Calculated properties

[GFN1-xTB (tight binding)] Mo3VS8 in Imm2 (remark: doubtful: it relaxed to a cell whose proportions differ from the given one's by over 8%; without LO-TO splitting): maximum zone-center phonon frequency (no LO-TO splitting) = 408 cm^-1
[PBE+D3(BJ)] VSe2 in P-3m1, in the SnSe2 lattice: average nearest-neighbor distance ⟨d_NN⟩ = 2.597 Å, average of the 6 shortest interatomic distances from the V site = 2.597 Å
[PBEsol] LiInTe2 in P3m1 (remark: without LO-TO splitting): maximum zone-center phonon frequency (no LO-TO splitting) = 364 cm^-1
[PBE+D3(BJ)] Hf2ZrSe3Te3 in Cm, +2% uniaxial strain along [010]: unit-cell parameter a = 19.71 Å, length of lattice vector b = 3.873 Å, c-axis length = 6.374 Å, density ρ = 7.290 g/cm3, average nearest-neighbor distance ⟨d_NN⟩ = 2.735 Å, shortest center-to-vertex distance in the Hf coordination polyhedron = 2.660 Å
[PBEsol] Cu2InAlO4 in P-6m2, +1% uniaxial strain along [0001]: volume = 11.8 Å³ per atom
[PBEsol] Sn4SSe3 in P4/mmm (remark: without LO-TO splitting): maximum zone-center phonon frequency (no LO-TO splitting) = 165 cm^-1
[PBE+D3(BJ)] TaMoS2Se2 in P-6m2 (remark: without LO-TO splitting): maximum zone-center phonon frequency (no LO-TO splitting) = 390 cm^-1
[SevenNet-0 (machine-learned potential)] NaCl-type CeO (remark: without LO-TO splitting): maximum zone-center phonon frequency (no LO-TO splitting) = 249 cm^-1
[LDA] zinc-blende SiGe in F-43m, at 2 GPa: unit-cell parameter a = 5.456 Å, density ρ = 4.120 g/cm3, average nearest-neighbor distance ⟨d_NN⟩ = 2.362 Å, shortest center-to-vertex distance in the Si coordination polyhedron = 2.362 Å, longest Si bond length in the first coordination shell = 2.362 Å, volume strain ε_V = -2.190 %
[GW (G0W0@PBE)] Ba2H3NO6 in P-62m: calculated minimum direct band gap = 5.781 eV
[PBE] Mg2Zn3O5 in R-3m, [11-20] axis strained uniaxially by +2%: c-axis length = 37.12 Å, density ρ = 5.365 g/cm3, average nearest-neighbor distance ⟨d_NN⟩ = 2.125 Å, shortest center-to-vertex distance in the Mg coordination polyhedron = 2.109 Å, longest Mg bond length in the first coordination shell = 2.163 Å, average transverse strain = -0.523 %
[LDA] In3Al2P5 in Imm2 (remark: doubtful: it includes the strain energy of another functional's geometry): ΔE_f = -0.37 eV atom⁻¹
[LDA (VWN)] CoCl2 in P-3m1, in the CoBr2 lattice: largest on-site spin moment = 2.503 μB [observed: unstrained CoCl2 (rhombohedral, R-3m): ordered moment = 3.1 μB (for Co, neutron diffraction)]
[PET-OMat-S (machine-learned potential)] Zn4SnSiO8 in I-4, under biaxial strain of -1% in the (110) plane: total energy per atom referenced to zero strain = 1.407 meV/atom, half-trace of the in-plane stress tensor (compression negative) = -1.728 GPa
[Stillinger-Weber (force field)] Cd4ZnTe5 in Cm, -1.5% biaxial strain in the (001) plane, other dimensions held: total energy per atom referenced to zero strain = 4.833 meV/atom, half-trace of the in-plane stress tensor (compression negative) = -1.618 GPa
[PET-OMat-S (machine-learned potential)] ZrSnSe4 in Cmmm: ΔE_f = -0.68 eV atom⁻¹
[vdW-DF-C09] FeCoPtNi in Pmm2, [010] axis strained uniaxially by +1.6%: volume = 12.0 Å³ per atom
[PBEsol] Hf3ZrO8 in Amm2, [100] axis strained uniaxially by +0.8%: longest Zr bond length in the first coordination shell = 2.085 Å, average transverse strain = -0.270 %
[GFN1-xTB (tight binding)] Ga4PAs3 in R3m, under biaxial strain of +1% in the (0001) plane: total energy per atom referenced to zero strain = 1.819 meV/atom, half-trace of the in-plane stress tensor (compression negative) = 1.214 GPa
[PBEsol] KNbSe3 in R3m: density ρ = 4.621 g/cm3, average nearest-neighbor distance ⟨d_NN⟩ = 2.629 Å, unit-cell parameter a = 7.150 Å, c-axis length = 8.983 Å, average of the 2 shortest interatomic distances from the Se site = 2.587 Å
[PBEsol] Ti2NF2Cl in Pmmm: ΔE_f = -2.37 eV atom⁻¹
[r2SCAN] Ti3Cu3Ga2B in Amm2 (remark: doubtful: it includes the strain energy of another functional's geometry): ΔE_f = -0.19 eV atom⁻¹
[SevenNet-l3i5 (machine-learned potential)] Cr3GaO in Pm-3m: lowest optical phonon frequency at Γ (imaginary shown as negative) = 56.26 cm^-1
[r2SCAN] Al3GaAs4 in P-43m, -2.25% biaxial strain in the (111) plane, other dimensions held: calculated energy gap = 1.59 eV [observed: unstrained Ga0.25Al0.75As (alloy, F-43m): band gap = 2.0 eV (300 K, indirect, Schottky barrier photoresponse)]